Q: What does r2SCAN+rVV10//rev-vdW-DF2 give for MoO(CH3)Cl2(ads) → MoO(CH3)Cl(ads) + Cl(ads) on the Mo(110) surface (remark: this method puts whole depositions too far uphill; a bond is so stretched that an adsorbate may be little more than its pieces)?
A: The ΔE_r (each adsorbed species calculated separately) is -0.54 eV.

Task: estimate the RPBE//rev-vdW-DF2 result for SiHOC(CH3)(CHC(CH3)(O))* → acac* + SiH* on Ru(0001) (acac: acetylacetonate) (remark: not checked against measurements).
Answer: ΔE_r (each adsorbed species calculated separately) -0.10 eV

Q: What does r2SCAN+rVV10 give for the reaction O-[C3H9Si]* + Ta(NMe2)5 → O-Ta(NMe2)4* + [C3H9Si]NMe2 (Ta(NMe2)5 = pentakis(dimethylamido)tantalum) at a full inhibitor layer of (dimethylamino)trimethylsilane (bound by SiMe3(NMe2) + H* → SiC3H9* + C2H7N; 2.8 per nm²), less one molecule per cell, on amorphous SiO2 surface with an OH density of 4.1 nm⁻² (1.45 nm² cell) (remark: not checked against measurements; one patch of a glass that a learned potential made; the slab has a lower form)?
A: The energy of the adsorbed products relative to the separated reactants is -0.52 eV and the reaction energy between isolated reactants and isolated products is -0.04 eV.

Task: estimate the rev-vdW-DF2 result for the reaction AlH(Cp)* → AlH* + (Cp)* on Al/Ir-terminated IrAl(110) (remark: this method puts whole depositions too far uphill).
Answer: ΔE_r (each adsorbed species calculated separately) 0.19 eV

Task: estimate the RPBE//rev-vdW-DF2 result for the reaction CH2C(O)CHCO* → CH2C(CH)O* + CO* on Ni(111) (remark: not checked against measurements).
Answer: ΔE_r (each adsorbed species calculated separately) -0.54 eV

Task: estimate the r2SCAN+rVV10//rev-vdW-DF2 result for Mo(NH)F6* → Mo(NH)F5* + F* on the Mo/N-terminated β-Mo2N(001) surface (remark: this method puts whole depositions too far uphill; may include the slab's own magnetism).
Answer: ΔE_r (each adsorbed species calculated separately) -1.39 eV

Q: What does HSE06-D3(BJ)//r2SCAN+rVV10 with a ωB97M-V cluster correction give for the etch step (*Si)SiF3 + *Ge-F → *Si + *Ge + SiF4(g) (SiF4 leaving, with a neighbour's F; once the site has reacted with 2 F2) on Si0.5Ge0.5(100)-(2×1) with its dimer atoms each bearing one F (at a site where one Si atom starts bonded to F at 1.56, F at 1.59, F at 1.60, Si at 2.34 Å, 1.22 nm² cell) (remark: not checked against measurements; one random arrangement of the alloy)?
A: The reaction energy to the adsorbed products, before desorption is -0.03 eV.

Q: What does ωB97M-V//r2SCAN+rVV10 give for the reaction O-H* + WF6 → O-WF5* + HF (first ligand exchange) on hydroxylated monoclinic HfO2(-111), with 2.3 terminal OH and 2.3 bridging OH per nm² (1.31 nm² cell) (remark: not checked against measurements)?
A: The best-site reaction energy including product desorption, from separated reactants to separated products (best of the sites found) is -2.45 eV.

Task: estimate the RPBE//r2SCAN+rVV10 result for the etch step *OH + *OH → *O + H2O(g) (H2O forming from OH and a neighbouring OH; once the site has reacted with 2 HF) on bare rutile-phase TiO2(110) slab (1.15 nm² cell) (remark: not checked against measurements; sensitive to the slab's thickness; the initial surface may have a lower form).
Answer: ΔE_rxn (to separated products) 1.02 eV and reaction energy to the adsorbed products, before desorption 0.29 eV

Task: estimate the optB88-vdW//rev-vdW-DF2 result for the reaction Al(CH3CH(CH2)CH3)F2* → AlF2* + CH3CH(CH2)CH3* on Al/Co-terminated CoAl(110) (remark: this method puts whole depositions too far uphill).
Answer: ΔE_r (each adsorbed species calculated separately) 0.02 eV

Task: estimate the rev-vdW-DF2 result for c-[CCCH2CH2CH(O)CHCH2CH2]* + O* → c-[CCCH2CH2CCH(O)CH2CH2]* + OH* on Ir(211) (remark: not checked against measurements).
Answer: ΔE_r (each adsorbed species calculated separately) 0.24 eV

Task: estimate the rev-vdW-DF2 result for the reaction SiHCH3* → SiCH3* + H* on Si-terminated CoSi2(111) (remark: not checked against measurements).
Answer: ΔE_r (each adsorbed species calculated separately) -0.23 eV

Q: What does ωB97M-V//r2SCAN+rVV10 give for the reaction O-H* + PH2(tBu) → O-PH(tBu)* + H2 (PH2(tBu) = (tert-butyl)phosphine) on amorphous Si2N2O with surface coverages of 1.7 nm⁻² for NH2, 3.4 nm⁻² for OH and 3.4 nm⁻² for NH (1.18 nm² cell) (remark: not checked against measurements; its edge-sharing tetrahedra may be unusually reactive; one patch of a glass that a learned potential made; the slab has a lower form)?
A: The reaction energy between isolated reactants and isolated products is -0.39 eV.

Q: What does RPBE//rev-vdW-DF2 give for SiCl2I(ads) → SiCl2(ads) + I(ads) on Si-terminated tetragonal MoSi2(112) (remark: not checked against measurements)?
A: The ΔE_r (each adsorbed species calculated separately) is -0.26 eV.

Task: estimate the r2SCAN+rVV10 result for the reaction APTES → C9H22NO3Si* + H* (by C-H scission; APTES = (3-aminopropyl)triethoxysilane) on bare W(110) (1.13 nm² cell) (remark: not checked against measurements).
Answer: ΔE, separated reactants → adsorbed products, annealed surface -3.54 eV

Q: What does optB88-vdW//rev-vdW-DF2 give for the reaction SiCl2* → SiCl* + Cl* on Rh(111) precovered with 7.9 CO per nm² (1.01 nm² cell) (remark: not checked against measurements)?
A: The ΔE_r (each adsorbed species calculated separately) is -0.04 eV.

Task: estimate the RPBE//r2SCAN+rVV10 result for the reaction PH3(g) → PH2* + H* (dissociative adsorption) at the two atoms of one dimer (bare Ge and bare Ge) on clean Si0.75Ge0.25(001)-2×1, strained to the lattice of Si (−1.0%) (2.36 nm² cell) (remark: not checked against measurements; one random arrangement of the alloy).
Answer: product energy referenced to the separated reactants -0.88 eV

Q: What does r2SCAN+rVV10//rev-vdW-DF2 give for the reaction MoH2(Cp)* → MoH(Cp)* + H* on Si-terminated Mo3Si(110) (remark: this method puts whole depositions too far uphill)?
A: The ΔE_r (each adsorbed species calculated separately) is -0.11 eV.

Q: What does optB88-vdW//rev-vdW-DF2 give for dissociation of adsorbed SiClF2 into SiF2* and Cl* on Si-terminated Mo5Si3(110) (remark: not checked against measurements)?
A: The ΔE_r (each adsorbed species calculated separately) is -0.63 eV.

Q: What does RPBE//rev-vdW-DF2 give for the reaction TiCpCl3* + H* → TiCpCl2* + HCl* on Si-terminated C49-TiSi2(021) (axes a < c < b) (remark: this method puts whole depositions too far uphill; the surface itself rearranges)?
A: The ΔE_r (each adsorbed species calculated separately) is -0.03 eV.

Q: What does RPBE//rev-vdW-DF2 give for the bond scission of adsorbed Ta(CH3O)5 that gives Ta(CH3O)4* and CH3O* on the Si-terminated (10-12) surface of TaSi2 (remark: this method puts whole depositions too far uphill)?
A: The ΔE_r (each adsorbed species calculated separately) is -1.53 eV.

Task: estimate the HSE06-D3(BJ)//r2SCAN+rVV10 result for the reaction C4H11O3Si* + H* → C4H10 + H2O3Si* at a full inhibitor layer of butyltrihydroxysilane (bound by Si(nBu)(OH)3 + OH* → SiC4H11O3* + H2O; 3.6 per nm²) on amorphous Al2O3 surface with an OH density of 7.2 nm⁻² (1.11 nm² cell) (remark: r2SCAN+rVV10 missed its lab check on layers' densities and losses; one patch of a glass that a learned potential made; the slab has a lower form).
Answer: energy of reaction to the adsorbed products -0.30 eV, reaction energy with products at infinite separation 0.10 eV and desorption energy of the gaseous by-product 0.40 eV

Task: estimate the RPBE//rev-vdW-DF2 result for the reaction Cu(acac)2* → Cu(CH3C(O)CHC(CH2)O)(acac)* + H* on Cu(111) (acac: acetylacetonate) (remark: this method puts whole depositions too far uphill).
Answer: ΔE_r (each adsorbed species calculated separately) 0.60 eV

Q: What does r2SCAN+rVV10 give for the etch step (*N)2(*NH)SiF + HF(g) → (*N)2SiF2 + *NH2 (HF breaking the Si-N back bond (to *NH)) on a-Si3N4 (NH2 areal density = 4.3 nm⁻², NH areal density = 4.3 nm⁻²) (at the Si that starts bonded to F at 1.61, N at 1.70, N at 1.78 and N at 1.82 Å, whose 1.70 Å bond breaks, 1.16 nm² cell) (remark: not checked against measurements; one patch of a glass that a learned potential made; one site of one small amorphous model; other bonds change too; the surface is metastable, as it has a lower form)?
A: The product energy relative to the separated reactants at the best site found is 1.04 eV.